First-principles data

Q: What does ωB97M-V//ωB97X-D3(BJ) give for the gas-phase dissociative electron attachment e⁻ + HfCpF → HfCp + F⁻ (remark: not checked against measurements; spin-contaminated)?
A: The reaction threshold energy from thermochemistry at 0 K is 3.60 eV.

Q: What does PBE0-D3(BJ)//ωB97X-D3(BJ) give for the formation of the RhF⁺/Cl⁻ ion pair in electron collisions with free RhFCl molecules (remark: not checked against measurements)?
A: The reaction threshold energy from thermochemistry at 0 K is 9.16 eV.

Task: estimate the CCSD(T)//ωB97X-D3(BJ) result for the gas-phase dissociative ionization e⁻ + LiMe → Li + CH3⁺ + 2 e⁻ (remark: not checked against measurements).
Answer: reaction threshold energy from thermochemistry at 0 K 11.84 eV

Task: estimate the PBE0-D3(BJ)//ωB97X-D3(BJ) result for dissociative electron ionization of gaseous Sn(O₂CH) to rearranged O₂CH⁺ + Sn + 2e⁻ (remark: not checked against measurements; an atom's spin-orbit lowering may be too small).
Answer: reaction threshold energy from thermochemistry at 0 K 11.64 eV

Q: What does B2GP-PLYP-D3(BJ)//ωB97X-D3(BJ) give for the gas-phase dissociative electron attachment e⁻ + BMeF → BMe + F⁻ (remark: not checked against measurements)?
A: The reaction threshold energy from thermochemistry at 0 K is 2.69 eV.

Task: estimate the PBE0-D3(BJ)//ωB97X-D3(BJ) result for the gas-phase dissociative electron attachment e⁻ + ZnMe(SiCl3) → Zn(SiCl3) + CH3⁻ (remark: not checked against measurements).
Answer: reaction threshold energy from thermochemistry at 0 K 2.99 eV

Q: What does PBE0-D3(BJ)//ωB97X-D3(BJ) give for the gas-phase dissociative electron attachment e⁻ + HfH2Cl → HfHCl⁻ + H (remark: not checked against measurements)?
A: The reaction threshold energy from thermochemistry at 0 K is 2.19 eV.

Q: What does CCSD(T)//ωB97X-D3(BJ) give for the H⁻ + C₂HF channel in DEA to gaseous CH₂=CF (parent molecule: 1-fluorovinyl radical) (remark: not checked against measurements)?
A: The reaction threshold energy from thermochemistry at 0 K is 1.43 eV.

Task: estimate the B2GP-PLYP-D3(BJ)//ωB97X-D3(BJ) result for the gas-phase dissociative ionization e⁻ + GeMe2(iPr) → GeMe(iPr)⁺ + CH3 + 2 e⁻ (remark: not checked against measurements).
Answer: reaction threshold energy from thermochemistry at 0 K 9.59 eV

Task: estimate the PBE0-D3(BJ)//ωB97X-D3(BJ) result for the gas-phase dissociative electron attachment e⁻ + Ir(thd)(CO)2 → Ir(CO)2 + thd⁻ (thd: 2,2,6,6-tetramethyl-3,5-heptanedionato) (remark: not checked against measurements).
Answer: reaction threshold energy from thermochemistry at 0 K 1.87 eV

Task: estimate the B2GP-PLYP-D3(BJ)//ωB97X-D3(BJ) result for the gas-phase dissociative ionization e⁻ + SnCl4(NHMe2) → SnCl4⁺ + HNMe2 + 2 e⁻ (remark: not checked against measurements).
Answer: reaction threshold energy from thermochemistry at 0 K 12.13 eV

Q: What does ωB97M-V//ωB97X-D3(BJ) give for the gas-phase dissociative ionization e⁻ + Mg(NMe2) → Mg⁺ + NMe2 + 2 e⁻ (remark: not checked against measurements)?
A: The reaction threshold energy from thermochemistry at 0 K is 8.72 eV.